At the r²SCAN+rVV10 level, the reaction O-H* + MoCp2H2 → O-MoH(C5H5)2* + H2 (MoCp2H2 = bis(cyclopentadienyl)dihydridomolybdenum) on amorphous TiO2 with 4.1 OH per nm² (1.46 nm² cell) (remark: one patch of a glass that a learned potential made) shows a Mo–O bond length of the newly formed bond in the product of 2.25 Å.
At the RPBE//r²SCAN+rVV10 level, the reaction SiH2Cl2(g) → SiHCl2* + H* (dissociative adsorption; SiHCl2 goes to the Ge atom and H to the Si atom) at the two atoms of one dimer (bare Ge and bare Si) on clean Ge(001)-2×1 (2.56 nm² cell) (remark: r2SCAN+rVV10 missed its lab check on barriers) shows an E_a from the adsorbed state of 0.26 eV, an E_TS − E(separated reactants) of 0.67 eV, an activation energy of the reverse reaction of 1.74 eV and an E_a,overall (largest energy increase from any state to a later one) of 0.67 eV.
At the rev-vdW-DF2 with HSE06 band edges level, the point defect S(As) in B3 aluminum arsenide (with the pure elements as reservoirs) (remark: not checked against measurements) shows a formation energy with the Fermi level at midgap of -0.66 eV and an energetically most favorable charge state, Fermi level halfway between VBM and CBM of 1 e.
At the LAK on r²SCAN geometries level, an O atom (bonded to 1 Ga and 3 Zn; 2.91 Å from the defect) at an O vacancy holding one H (charge -1; as H on metal; the missing O was bonded to 2 Ga and 1 Zn; nearest metals Ga at 1.7 Å, Zn at 1.8 Å, Ga at 2.5 Å, Zn at 3.1 Å and Zn at 3.3 Å) in amorphous gallium zinc oxide with an atomic Ga:Zn ratio of 1:5 (remark: such values missed their lab check; a learned potential made the glass; metals trap two of the electrons, and in HSE06 such forms are almost never as stable as charge +1) shows a C_Q (e²qQ/h) of ¹⁷O of 2.35 MHz.
At the r²SCAN-D4//PBE0-D3(BJ) level, the gas-phase reaction PtBr2 → PtBr + Br (remark: not checked against measurements; spin-orbit coupling is treated only roughly; the program warned about an electronic state) shows a BDE_298 of 328.6 kJ mol⁻¹.
According to r²SCAN, O interstitial in amorphous InGaZnO4 (cooling rate 3 K/ps) (charge 0, as a peroxide ion, with O bonded to Ga at 1.98 Å, In at 2.13 Å, and O bonded to Zn at 2.01 Å, In at 2.23 Å) (remark: a learned potential made the glass) has an O–O bond length of 1.485 Å, a highest harmonic frequency from a partial Hessian of the defect atoms only of 876 cm⁻¹ and an average net Bader charge on that O of -0.72 e.
At the CCSD(T)//ωB97X-D3(BJ) level, gaseous Sb(vinyl) (name: vinylantimony) (remark: not checked against measurements) shows an ionisation energy (vertical) of 7.89 eV, an adiabatic IE of 7.87 eV, a VEA of 1.10 eV, an adiabatic EA of 1.17 eV and a vertical detachment energy of the anion of 1.16 eV.
According to r²SCAN, an O atom (bonded to 3 In and 1 Zn; 3.49 Å from the defect) at an O vacancy (charge +2; the missing O was bonded to 4 In and 1 Zn; nearest metals Zn at 2.2 Å, In at 2.5 Å, In at 2.6 Å, In at 2.7 Å and In at 2.8 Å) in amorphous indium zinc oxide with an atomic In:Zn ratio of 5:1 (remark: not checked against measurements; a learned potential made the glass; without the cell's charged background, about 0.2 eV higher per unit of positive charge; with the core hole its sign may differ) has a ΔE_B(O 1s, initial state) with respect to the pristine-film O average of 0.12 eV and an initial-state O 1s core-level binding energy shift relative to the same atom in the defect-free structure of 0.23 eV.
According to LDA, wurtzite AlN with 8.33% Sc on the cation sublattice ((0001) film at -3% biaxial strain, one quasi-random Al44Sc4N48 cell) (remark: not checked against measurements) has a stiffened longitudinal acoustic velocity along c of 11.00 km s⁻¹.
At the r²SCAN-D4/SMD//B3LYP-D4 level, the hydrolysis of the B–F bond in [B(OH)3–F]⁻ by H2O in aqueous solution (3 further explicit waters, in pure water, dissociative path) (remark: this method missed its lab check) shows a reactant-complex free energy at 25 °C, referenced to the free reactants of 0.4 kJ mol⁻¹, a Gibbs energy of the first transition state relative to the separated reactants (B-F breaks, 25 °C) of 25.3 kJ/mol, a relative Gibbs free energy of the intermediate at 25 °C (bond broken and not replaced, separated reactants = 0) of -8.1 kJ mol⁻¹, a relative free energy of TS2 at 25 °C (B-O bond formation, separated reactants taken as zero) of 30.3 kJ mol⁻¹ and a relative free energy of the product complex (PC) at 25 °C, with the sum of the isolated reactants set to zero of 25.2 kJ mol⁻¹.
According to scalar-relativistic LDA, the Na + Ar system (two neutral atoms in free space) (lowest electronic state found, relative to the separate atoms) (remark: not checked against measurements) has a pair potential V(r) at r = 0.9 Å of 78.19 eV, a pair potential V(r) at r = 1 Å of 55.52 eV, a pair potential V(r) at r = 1.1 Å of 40.30 eV, a pair potential V(r) at r = 1.2 Å of 29.00 eV, a pair potential V(r) at r = 1.3 Å of 20.41 eV and a pair potential V(r) at r = 1.4 Å of 14.08 eV.
According to r²SCAN, a nearest-neighbor B(Si)–P(Si) pair in β-silicon nitride (space group #176) (charge 0, C1 symmetry, local vibrational mode: the 3rd highest of 6, mostly of atoms other than the defect's P and B, in a phonon gap) (remark: its lab check passed, but had no case like this) has a harmonic vibrational frequency of 815 cm⁻¹.
At the rev-vdW-DF2 level, CHNH2(ads) → CHNH(ads) + H(ads) on the Mo(321) surface (remark: not checked against measurements) shows a reaction energy with each species adsorbed separately of -1.09 eV.
According to r²SCAN ΔSCF on r²SCAN+rVV10 geometries, a Cl atom (in Cl3Nb; bonded to Nb, and to Ru of the surface) of reacted NbCl5 (split into Cl3Nb (on Al and Ru) and 2 × Cl (on Al and Ru)) on clean (110)-oriented RuAl surface (coverage 1.00 per nm²) (remark: not checked against measurements; other products may be lower) has a ΔE_B(Cl 2p3/2) vs. the mean for inequivalent Nb-bound Cl in NbCl5(g) after adding the work function Φ of the adsorbate-free surface of -2.35 eV, an initial-state part of the Cl 2p3/2 shift (relative to Cl bonded to Nb in gaseous NbCl5, the mean over its unlike such atoms, after adding the adsorbate-free surface's work function) of -0.02 eV and a final-state (screening) part of the Cl 2p3/2 shift (relative to Cl bonded to Nb in gaseous NbCl5, the mean over its unlike such atoms, after adding the adsorbate-free surface's work function) of -2.33 eV.
At the r²SCAN level, V_O containing one H in amorphous In_1Ga_3Zn_6O_x (charge -1, with H bonded to Zn at 1.63 Å, Zn at 1.79 Å, and 2.55 Å from the nearest O) (remark: a learned potential made the glass; this method's wavenumbers just missed their lab check) shows a maximum harmonic vibrational wavenumber of H of 1636 cm⁻¹ and a Bader atomic charge of H of -0.47 e.
According to HSE06, a Si atom (bonded to 4 Si at 2.35 to 2.37 Å; 8.9 Å into the Si from the interface) in a stack of Si4O5N2-on-silicon system with (001) substrate orientation (remark: one small model of the interface) has an IAO partial charge on Si in the ground state of 0.00 e.